* amorphous InGaZnO4 of low density (5.24 g/cm³), Ga atom (bonded to 4 O; 2.24 Å from the defect) at an O vacancy (charge +2; the missing O was bonded to 1 In and 2 Ga; nearest metals Ga at 1.9 Å, Ga at 2.2 Å, In at 2.7 Å, Ga at 3.2 Å and Zn at 3.5 Å): HSE06 on r²SCAN geometries (remark: such values missed their lab check; a learned potential made the glass) ⁷¹Ga quadrupolar coupling constant C_Q 17.3 MHz